{"formula": "SnGeO4", "sg": "Cmmm", "xc": "DFT (PBEsol)", "unit-cell parameter a [angstrom]": 6.451, "lattice parameter b [angstrom]": 6.561, "unit cell dimension c [angstrom]": 3.058, "crystallographic density Dx [g/cm³]": 6.551, "average nearest-neighbor distance ⟨dNN⟩ [angstrom]": 1.929, "minimum distance from O to its nearest neighbors [angstrom]": 1.884}